Simulation summary

[unimolecular rate theory on PBE0-D3(BJ)] gaseous Al(N(CH3)2)(CH3)2, N2 bath gas at 100 Pa, reactant at 10 Pa (remark: the same calculation in ωB97M-V missed its lab check on main-group rates): log10 of the total rate of unimolecular breakdown in one step, in s⁻¹, at 100 °C = -9.3, log10 of the total rate of unimolecular breakdown in one step, in s⁻¹, at 200 °C = -4.5, log10 of the total rate of unimolecular breakdown in one step, in s⁻¹, at 300 °C = -1.4, log10 of the total rate of unimolecular breakdown in one step, in s⁻¹, at 400 °C = 0.9, temperature giving a total first-order rate constant of 0.01 s⁻¹ for one-step unimolecular decomposition = 275 °C
[unimolecular rate theory on ωB97M-V//PBE0-D3(BJ)] gaseous Al(Me-amd)(C2H5)2, 10 Pa in 100 Pa of N2, Me-amd: N,N'-dimethylacetamidinate (remark: this method missed its lab check on main-group rates): log10 of the total rate of unimolecular breakdown in one step, in s⁻¹, at 100 °C = -16.1, log10 of the total rate of unimolecular breakdown in one step, in s⁻¹, at 200 °C = -10.0, log10 of the total rate of unimolecular breakdown in one step, in s⁻¹, at 300 °C = -5.9, log10 of the total rate of unimolecular breakdown in one step, in s⁻¹, at 400 °C = -3.0, temperature giving a total first-order rate constant of 0.01 s⁻¹ for one-step unimolecular decomposition = 445 °C
[unimolecular rate theory on r2SCAN-D4//PBE0-D3(BJ)] gaseous BHCl2, N2 bath gas at 100 Pa, reactant at 10 Pa (remark: the same calculation in ωB97M-V missed its lab check on main-group rates): log10 of the total rate of unimolecular breakdown in one step, in s⁻¹, at 100 °C = -38.6, log10 of the total rate of unimolecular breakdown in one step, in s⁻¹, at 200 °C = -28.0, log10 of the total rate of unimolecular breakdown in one step, in s⁻¹, at 300 °C = -21.1, log10 of the total rate of unimolecular breakdown in one step, in s⁻¹, at 400 °C = -16.3
[unimolecular rate theory on r2SCAN-D4//PBE0-D3(BJ)] gaseous Al(C2H5)2(acac), 10 Pa in 100 Pa of N2, acac: acetylacetonate (remark: the same calculation in ωB97M-V missed its lab check on main-group rates): log10 of the total rate of unimolecular breakdown in one step, in s⁻¹, at 100 °C = -16.2, log10 of the total rate of unimolecular breakdown in one step, in s⁻¹, at 200 °C = -9.9, log10 of the total rate of unimolecular breakdown in one step, in s⁻¹, at 300 °C = -5.4, log10 of the total rate of unimolecular breakdown in one step, in s⁻¹, at 400 °C = -1.6, temperature giving a total first-order rate constant of 0.01 s⁻¹ for one-step unimolecular decomposition = 390 °C
[unimolecular rate theory on ωB97M-V//PBE0-D3(BJ)] gaseous SiBr2(CH3)2, N2 bath gas at 100 Pa, reactant at 10 Pa (remark: this method missed its lab check on main-group rates; faster routes may be missing): log10 of the total rate of unimolecular breakdown in one step, in s⁻¹, at 100 °C = -30.4, log10 of the total rate of unimolecular breakdown in one step, in s⁻¹, at 200 °C = -21.1, log10 of the total rate of unimolecular breakdown in one step, in s⁻¹, at 300 °C = -15.0, log10 of the total rate of unimolecular breakdown in one step, in s⁻¹, at 400 °C = -10.6, temperature giving a total first-order rate constant of 0.01 s⁻¹ for one-step unimolecular decomposition = 705 °C
[unimolecular rate theory on ωB97M-V//PBE0-D3(BJ)] gaseous Rh(CH2CHCH2)3, 10 Pa in 100 Pa of N2 (remark: this method missed its lab check on main-group rates; faster routes may be missing): log10 of the total rate of unimolecular breakdown in one step, in s⁻¹, at 100 °C = -7.6, log10 of the total rate of unimolecular breakdown in one step, in s⁻¹, at 200 °C = -1.8, log10 of the total rate of unimolecular breakdown in one step, in s⁻¹, at 300 °C = 1.6, log10 of the total rate of unimolecular breakdown in one step, in s⁻¹, at 400 °C = 3.9, temperature giving a total first-order rate constant of 0.01 s⁻¹ for one-step unimolecular decomposition = 195 °C
[unimolecular rate theory on ωB97M-V//PBE0-D3(BJ)] gaseous Al(N(CH3)2)I2, 10 Pa in 100 Pa of N2 (remark: this method missed its lab check on main-group rates): log10 of the total rate of unimolecular breakdown in one step, in s⁻¹, at 100 °C = -9.9, log10 of the total rate of unimolecular breakdown in one step, in s⁻¹, at 200 °C = -4.9, log10 of the total rate of unimolecular breakdown in one step, in s⁻¹, at 300 °C = -1.7, log10 of the total rate of unimolecular breakdown in one step, in s⁻¹, at 400 °C = 0.6, temperature giving a total first-order rate constant of 0.01 s⁻¹ for one-step unimolecular decomposition = 290 °C
[unimolecular rate theory on r2SCAN-D4//PBE0-D3(BJ)] gaseous cyclo[CH2CH2CH2CHCH], N2 bath gas at 100 Pa, reactant at 10 Pa (remark: the same calculation in ωB97M-V missed its lab check on main-group rates; faster routes may be missing): log10 of the total rate of unimolecular breakdown in one step, in s⁻¹, at 100 °C = -17.9, log10 of the total rate of unimolecular breakdown in one step, in s⁻¹, at 200 °C = -11.5, log10 of the total rate of unimolecular breakdown in one step, in s⁻¹, at 300 °C = -7.2, log10 of the total rate of unimolecular breakdown in one step, in s⁻¹, at 400 °C = -4.2, temperature giving a total first-order rate constant of 0.01 s⁻¹ for one-step unimolecular decomposition = 500 °C
[unimolecular rate theory on ωB97M-V//PBE0-D3(BJ)] gaseous Ti(N(CH3)2)2Cl2, 10 Pa in 100 Pa of N2 (remark: this method missed its lab check on main-group rates): log10 of the total rate of unimolecular breakdown in one step, in s⁻¹, at 100 °C = -10.4, log10 of the total rate of unimolecular breakdown in one step, in s⁻¹, at 200 °C = -5.5, log10 of the total rate of unimolecular breakdown in one step, in s⁻¹, at 300 °C = -2.4, log10 of the total rate of unimolecular breakdown in one step, in s⁻¹, at 400 °C = -0.1, temperature giving a total first-order rate constant of 0.01 s⁻¹ for one-step unimolecular decomposition = 315 °C
[unimolecular rate theory on ωB97M-V//PBE0-D3(BJ)] gaseous Ti(CH3CH(CH3)O)4, 10 Pa in 100 Pa of N2 (remark: this method missed its lab check on main-group rates): log10 of the total rate of unimolecular breakdown in one step, in s⁻¹, at 100 °C = -12.9, log10 of the total rate of unimolecular breakdown in one step, in s⁻¹, at 200 °C = -7.2, log10 of the total rate of unimolecular breakdown in one step, in s⁻¹, at 300 °C = -3.5, log10 of the total rate of unimolecular breakdown in one step, in s⁻¹, at 400 °C = -0.9, temperature giving a total first-order rate constant of 0.01 s⁻¹ for one-step unimolecular decomposition = 355 °C
[unimolecular rate theory on ωB97M(2)//PBE0-D3(BJ)] gaseous SiCl3OCH(CH2N(CH3)2)(CH3), 10 Pa in 100 Pa of N2 (remark: the same calculation in ωB97M-V missed its lab check on main-group rates; faster routes may be missing): log10 of the total rate of unimolecular breakdown in one step, in s⁻¹, at 100 °C = -18.4, log10 of the total rate of unimolecular breakdown in one step, in s⁻¹, at 200 °C = -11.4, log10 of the total rate of unimolecular breakdown in one step, in s⁻¹, at 300 °C = -6.9, log10 of the total rate of unimolecular breakdown in one step, in s⁻¹, at 400 °C = -3.7, temperature giving a total first-order rate constant of 0.01 s⁻¹ for one-step unimolecular decomposition = 465 °C
[unimolecular rate theory on ωB97M-V//PBE0-D3(BJ)] gaseous SiCl3CH3, N2 bath gas at 100 Pa, reactant at 10 Pa (remark: this method missed its lab check on main-group rates): log10 of the total rate of unimolecular breakdown in one step, in s⁻¹, at 100 °C = -34.6, log10 of the total rate of unimolecular breakdown in one step, in s⁻¹, at 200 °C = -24.4, log10 of the total rate of unimolecular breakdown in one step, in s⁻¹, at 300 °C = -17.5, log10 of the total rate of unimolecular breakdown in one step, in s⁻¹, at 400 °C = -12.4, temperature giving a total first-order rate constant of 0.01 s⁻¹ for one-step unimolecular decomposition = 780 °C
[unimolecular rate theory on ωB97M-V//PBE0-D3(BJ)] gaseous Al(CH3CH(CH2)CH3)2(EtCp), N2 bath gas at 100 Pa, reactant at 10 Pa (remark: this method missed its lab check on main-group rates): log10 of the total rate of unimolecular breakdown in one step, in s⁻¹, at 100 °C = -7.3, log10 of the total rate of unimolecular breakdown in one step, in s⁻¹, at 200 °C = -2.9, log10 of the total rate of unimolecular breakdown in one step, in s⁻¹, at 300 °C = 0.0, log10 of the total rate of unimolecular breakdown in one step, in s⁻¹, at 400 °C = 2.0, temperature giving a total first-order rate constant of 0.01 s⁻¹ for one-step unimolecular decomposition = 230 °C
[unimolecular rate theory on ωB97M-V//PBE0-D3(BJ)] gaseous Al(CH3CH(CH3)O)Cl2, N2 bath gas at 100 Pa, reactant at 10 Pa (remark: this method missed its lab check on main-group rates): log10 of the total rate of unimolecular breakdown in one step, in s⁻¹, at 100 °C = -5.5, log10 of the total rate of unimolecular breakdown in one step, in s⁻¹, at 200 °C = -0.5, log10 of the total rate of unimolecular breakdown in one step, in s⁻¹, at 300 °C = 2.0, log10 of the total rate of unimolecular breakdown in one step, in s⁻¹, at 400 °C = 3.6, temperature giving a total first-order rate constant of 0.01 s⁻¹ for one-step unimolecular decomposition = 165 °C
[unimolecular rate theory on CCSD(T)//PBE0-D3(BJ)] gaseous AlH(CH3)Cl, N2 bath gas at 100 Pa, reactant at 10 Pa (remark: the same calculation in ωB97M-V missed its lab check on main-group rates): log10 of the total rate of unimolecular breakdown in one step, in s⁻¹, at 100 °C = -28.9, log10 of the total rate of unimolecular breakdown in one step, in s⁻¹, at 200 °C = -19.9, log10 of the total rate of unimolecular breakdown in one step, in s⁻¹, at 300 °C = -13.9, log10 of the total rate of unimolecular breakdown in one step, in s⁻¹, at 400 °C = -9.7, temperature giving a total first-order rate constant of 0.01 s⁻¹ for one-step unimolecular decomposition = 720 °C
[unimolecular rate theory on ωB97M-V//PBE0-D3(BJ)] gaseous SiH3OCH(CH3)2, N2 bath gas at 100 Pa, reactant at 10 Pa (remark: this method missed its lab check on main-group rates): log10 of the total rate of unimolecular breakdown in one step, in s⁻¹, at 100 °C = -21.5, log10 of the total rate of unimolecular breakdown in one step, in s⁻¹, at 200 °C = -14.1, log10 of the total rate of unimolecular breakdown in one step, in s⁻¹, at 300 °C = -9.3, log10 of the total rate of unimolecular breakdown in one step, in s⁻¹, at 400 °C = -5.8, temperature giving a total first-order rate constant of 0.01 s⁻¹ for one-step unimolecular decomposition = 560 °C
[unimolecular rate theory on CCSD(T)//PBE0-D3(BJ)] gaseous Al(C2H5)2Cl, N2 bath gas at 100 Pa, reactant at 10 Pa (remark: the same calculation in ωB97M-V missed its lab check on main-group rates): log10 of the total rate of unimolecular breakdown in one step, in s⁻¹, at 100 °C = -7.6, log10 of the total rate of unimolecular breakdown in one step, in s⁻¹, at 200 °C = -3.2, log10 of the total rate of unimolecular breakdown in one step, in s⁻¹, at 300 °C = -0.4, log10 of the total rate of unimolecular breakdown in one step, in s⁻¹, at 400 °C = 1.7, temperature giving a total first-order rate constant of 0.01 s⁻¹ for one-step unimolecular decomposition = 240 °C
[unimolecular rate theory on CCSD(T)//PBE0-D3(BJ)] gaseous SiCl2(CH3)2, 10 Pa in 100 Pa of N2 (remark: the same calculation in ωB97M-V missed its lab check on main-group rates; faster routes may be missing): log10 of the total rate of unimolecular breakdown in one step, in s⁻¹, at 100 °C = -32.2, log10 of the total rate of unimolecular breakdown in one step, in s⁻¹, at 200 °C = -22.4, log10 of the total rate of unimolecular breakdown in one step, in s⁻¹, at 300 °C = -16.0, log10 of the total rate of unimolecular breakdown in one step, in s⁻¹, at 400 °C = -11.2, temperature giving a total first-order rate constant of 0.01 s⁻¹ for one-step unimolecular decomposition = 705 °C
[unimolecular rate theory on PBE0-D3(BJ)] gaseous IrO2, 10 Pa in 100 Pa of N2 (remark: the same calculation in ωB97M-V missed its lab check on main-group rates): log10 of the total rate of unimolecular breakdown in one step, in s⁻¹, at 100 °C = -51.9, log10 of the total rate of unimolecular breakdown in one step, in s⁻¹, at 200 °C = -38.9, log10 of the total rate of unimolecular breakdown in one step, in s⁻¹, at 300 °C = -30.5, log10 of the total rate of unimolecular breakdown in one step, in s⁻¹, at 400 °C = -24.6
[unimolecular rate theory on PBE0-D3(BJ)] gaseous Al(C2H5)2(CH3), N2 bath gas at 100 Pa, reactant at 10 Pa (remark: the same calculation in ωB97M-V missed its lab check on main-group rates): log10 of the total rate of unimolecular breakdown in one step, in s⁻¹, at 100 °C = -5.0, log10 of the total rate of unimolecular breakdown in one step, in s⁻¹, at 200 °C = -1.2, log10 of the total rate of unimolecular breakdown in one step, in s⁻¹, at 300 °C = 1.2, log10 of the total rate of unimolecular breakdown in one step, in s⁻¹, at 400 °C = 3.0, temperature giving a total first-order rate constant of 0.01 s⁻¹ for one-step unimolecular decomposition = 175 °C
[unimolecular rate theory on PBE0-D3(BJ)] gaseous Al(CH3O)(CH3)2, N2 bath gas at 100 Pa, reactant at 10 Pa (remark: the same calculation in ωB97M-V missed its lab check on main-group rates): log10 of the total rate of unimolecular breakdown in one step, in s⁻¹, at 100 °C = -14.8, log10 of the total rate of unimolecular breakdown in one step, in s⁻¹, at 200 °C = -8.6, log10 of the total rate of unimolecular breakdown in one step, in s⁻¹, at 300 °C = -4.7, log10 of the total rate of unimolecular breakdown in one step, in s⁻¹, at 400 °C = -2.0, temperature giving a total first-order rate constant of 0.01 s⁻¹ for one-step unimolecular decomposition = 400 °C
[unimolecular rate theory on ωB97M(2)//PBE0-D3(BJ)] gaseous CH3NC(CH3)NCO, N2 bath gas at 100 Pa, reactant at 10 Pa (remark: the same calculation in ωB97M-V missed its lab check on main-group rates; faster routes may be missing): log10 of the total rate of unimolecular breakdown in one step, in s⁻¹, at 100 °C = -11.5, log10 of the total rate of unimolecular breakdown in one step, in s⁻¹, at 200 °C = -6.1, log10 of the total rate of unimolecular breakdown in one step, in s⁻¹, at 300 °C = -2.6, log10 of the total rate of unimolecular breakdown in one step, in s⁻¹, at 400 °C = -0.1, temperature giving a total first-order rate constant of 0.01 s⁻¹ for one-step unimolecular decomposition = 320 °C
[unimolecular rate theory on PBE0-D3(BJ)] gaseous Al(N(CH3)2)2(CH3), N2 bath gas at 100 Pa, reactant at 10 Pa (remark: the same calculation in ωB97M-V missed its lab check on main-group rates): log10 of the total rate of unimolecular breakdown in one step, in s⁻¹, at 100 °C = -10.9, log10 of the total rate of unimolecular breakdown in one step, in s⁻¹, at 200 °C = -5.9, log10 of the total rate of unimolecular breakdown in one step, in s⁻¹, at 300 °C = -2.5, log10 of the total rate of unimolecular breakdown in one step, in s⁻¹, at 400 °C = -0.2, temperature giving a total first-order rate constant of 0.01 s⁻¹ for one-step unimolecular decomposition = 320 °C
[unimolecular rate theory on CCSD(T)//PBE0-D3(BJ)] gaseous SiH3N(CH3)2, N2 bath gas at 100 Pa, reactant at 10 Pa (remark: the same calculation in ωB97M-V missed its lab check on main-group rates): log10 of the total rate of unimolecular breakdown in one step, in s⁻¹, at 100 °C = -22.7, log10 of the total rate of unimolecular breakdown in one step, in s⁻¹, at 200 °C = -15.0, log10 of the total rate of unimolecular breakdown in one step, in s⁻¹, at 300 °C = -10.0, log10 of the total rate of unimolecular breakdown in one step, in s⁻¹, at 400 °C = -6.5, temperature giving a total first-order rate constant of 0.01 s⁻¹ for one-step unimolecular decomposition = 580 °C
[unimolecular rate theory on ωB97M-V//PBE0-D3(BJ)] gaseous AlH2(dmap), 10 Pa in 100 Pa of N2, dmap: 1-dimethylamino-2-propoxide (remark: this method missed its lab check on main-group rates): log10 of the total rate of unimolecular breakdown in one step, in s⁻¹, at 100 °C = -19.4, log10 of the total rate of unimolecular breakdown in one step, in s⁻¹, at 200 °C = -12.5, log10 of the total rate of unimolecular breakdown in one step, in s⁻¹, at 300 °C = -8.0, log10 of the total rate of unimolecular breakdown in one step, in s⁻¹, at 400 °C = -4.7, temperature giving a total first-order rate constant of 0.01 s⁻¹ for one-step unimolecular decomposition = 500 °C
[unimolecular rate theory on ωB97M(2)//PBE0-D3(BJ)] gaseous Al(dmap)(CH3)2, 10 Pa in 100 Pa of N2, dmap: 1-dimethylamino-2-propoxide (remark: the same calculation in ωB97M-V missed its lab check on main-group rates): log10 of the total rate of unimolecular breakdown in one step, in s⁻¹, at 100 °C = -22.5, log10 of the total rate of unimolecular breakdown in one step, in s⁻¹, at 200 °C = -15.0, log10 of the total rate of unimolecular breakdown in one step, in s⁻¹, at 300 °C = -10.0, log10 of the total rate of unimolecular breakdown in one step, in s⁻¹, at 400 °C = -6.2, temperature giving a total first-order rate constant of 0.01 s⁻¹ for one-step unimolecular decomposition = 535 °C
[unimolecular rate theory on CCSD(T)//PBE0-D3(BJ)] gaseous CH3C(NH)NH2, N2 bath gas at 100 Pa, reactant at 10 Pa (remark: the same calculation in ωB97M-V missed its lab check on main-group rates; faster routes may be missing): log10 of the total rate of unimolecular breakdown in one step, in s⁻¹, at 100 °C = -23.9, log10 of the total rate of unimolecular breakdown in one step, in s⁻¹, at 200 °C = -16.1, log10 of the total rate of unimolecular breakdown in one step, in s⁻¹, at 300 °C = -11.0, log10 of the total rate of unimolecular breakdown in one step, in s⁻¹, at 400 °C = -7.4, temperature giving a total first-order rate constant of 0.01 s⁻¹ for one-step unimolecular decomposition = 635 °C
[unimolecular rate theory on r2SCAN-D4//PBE0-D3(BJ)] gaseous Al(C2H5)2I, 10 Pa in 100 Pa of N2 (remark: the same calculation in ωB97M-V missed its lab check on main-group rates): log10 of the total rate of unimolecular breakdown in one step, in s⁻¹, at 100 °C = -4.4, log10 of the total rate of unimolecular breakdown in one step, in s⁻¹, at 200 °C = -0.7, log10 of the total rate of unimolecular breakdown in one step, in s⁻¹, at 300 °C = 1.7, log10 of the total rate of unimolecular breakdown in one step, in s⁻¹, at 400 °C = 3.4, temperature giving a total first-order rate constant of 0.01 s⁻¹ for one-step unimolecular decomposition = 160 °C
[unimolecular rate theory on ωB97M(2)//PBE0-D3(BJ)] gaseous BH2F, N2 bath gas at 100 Pa, reactant at 10 Pa (remark: the same calculation in ωB97M-V missed its lab check on main-group rates): log10 of the total rate of unimolecular breakdown in one step, in s⁻¹, at 100 °C = -45.9, log10 of the total rate of unimolecular breakdown in one step, in s⁻¹, at 200 °C = -33.8, log10 of the total rate of unimolecular breakdown in one step, in s⁻¹, at 300 °C = -25.9, log10 of the total rate of unimolecular breakdown in one step, in s⁻¹, at 400 °C = -20.4
[unimolecular rate theory on PBE0-D3(BJ)] gaseous Hf(N(CH3)2)4, N2 bath gas at 100 Pa, reactant at 10 Pa (remark: the same calculation in ωB97M-V missed its lab check on main-group rates): log10 of the total rate of unimolecular breakdown in one step, in s⁻¹, at 100 °C = -13.3, log10 of the total rate of unimolecular breakdown in one step, in s⁻¹, at 200 °C = -7.7, log10 of the total rate of unimolecular breakdown in one step, in s⁻¹, at 300 °C = -3.5, log10 of the total rate of unimolecular breakdown in one step, in s⁻¹, at 400 °C = -0.2, temperature giving a total first-order rate constant of 0.01 s⁻¹ for one-step unimolecular decomposition = 340 °C
[unimolecular rate theory on ωB97M-V//PBE0-D3(BJ)] gaseous Ta(N(CH3)2)5, 10 Pa in 100 Pa of N2 (remark: this method missed its lab check on main-group rates): log10 of the total rate of unimolecular breakdown in one step, in s⁻¹, at 100 °C = -6.4, log10 of the total rate of unimolecular breakdown in one step, in s⁻¹, at 200 °C = -2.1, log10 of the total rate of unimolecular breakdown in one step, in s⁻¹, at 300 °C = 0.7, log10 of the total rate of unimolecular breakdown in one step, in s⁻¹, at 400 °C = 2.7, temperature giving a total first-order rate constant of 0.01 s⁻¹ for one-step unimolecular decomposition = 205 °C
[unimolecular rate theory on ωB97M-V//PBE0-D3(BJ)] gaseous Al(N(CH3)2)F2, N2 bath gas at 100 Pa, reactant at 10 Pa (remark: this method missed its lab check on main-group rates): log10 of the total rate of unimolecular breakdown in one step, in s⁻¹, at 100 °C = -10.0, log10 of the total rate of unimolecular breakdown in one step, in s⁻¹, at 200 °C = -5.0, log10 of the total rate of unimolecular breakdown in one step, in s⁻¹, at 300 °C = -1.8, log10 of the total rate of unimolecular breakdown in one step, in s⁻¹, at 400 °C = 0.5, temperature giving a total first-order rate constant of 0.01 s⁻¹ for one-step unimolecular decomposition = 295 °C